Calculated properties

At the r2SCAN level, Ge2Si2C (Imm2) shows a volume per atom of 17.0 Å³/atom.
At the PBEsol level, InLiRb2H6 (Fm-3m) (remark: without LO-TO splitting) shows a top zone-centre optical mode of 1319 cm-1.
At the SevenNet-l3i5 (machine-learned potential) level, CuSrTeO6 (P-31c) shows a K_0 of 87 GPa.
At the optPBE-vdW level, Zn4CdS2Se3 (R3m) (+2.4% biaxial strain in the (0001) plane, other dimensions held) shows a m_e* of 0.10 m_e.
According to OFR2, MoWV2S8 (Imm2) (remark: doubtful: it includes the strain energy of another functional's geometry) has an enthalpy of formation of -1.01 eV atom⁻¹.
At the HSE06+D3(BJ) level, HfSn2PtSe8 (P2/m) shows a computed band gap of 0.86 eV.
According to HSE06, ZnCa3O (Pm-3m) has an enthalpy of formation of -1.20 eV atom⁻¹.
According to HSE06, NbLaPb2O6 (C2/m) has an enthalpy of formation of -2.32 eV atom⁻¹.